Simulation summary

According to r2SCAN+rVV10 shifted to the HSE06 gap, CuMnP2S6 (space group No. 5) has an index of refraction at 589 nm of 1.14.